Crystal & System & Functional & Remark & O K-edge NEXAFS onset shift referenced to the same atom without the defect [eV] & ΔE$_{centroid}$ (O K-edge XAS, relative to the same atom without the defect) [eV] \\
\hline
non-crystalline InGaZnO$_{4}$ & O atom (neighbours Ga at 1.85 Å (which has 5 O), In at 2.08 Å (4 O), In at 2.10 Å (6 O); 3.79 Å from the defect) at an O vacancy (charge 0; the missing O was bonded to 3 In and 1 Ga; nearest metals In at 1.9 Å, In at 2.0 Å, In at 2.5 Å, Ga at 2.5 Å and Ga at 2.9 Å) & r2SCAN with half a core hole & such values missed their lab check; a learned potential made the glass & 0.23 & 0.06 \\